{"compound": "LuSBr", "space_group": "Pmmn", "method": "PBE", "hole effective mass (harmonic mean over directions) [m_0]": 0.493}
{"compound": "ordered PbS0.5Te0.5", "space_group": "Pmm2", "method": "GLLB-SC", "hole effective mass (harmonic mean over directions) [m_0]": 0.162}
{"compound": "YAl3O6", "space_group": "Cm", "system": "on the lattice of ScAl3O6", "method": "vdW-DF", "remark": "doubtful", "hole effective mass (harmonic mean over directions) [m_0]": 1.354}
{"compound": "CuAlI4", "system": "2D form, +1% biaxial strain in its plane", "method": "PBE+D3(BJ)", "remark": "doubtful", "hole effective mass (harmonic mean over directions) [m_0]": 0.872}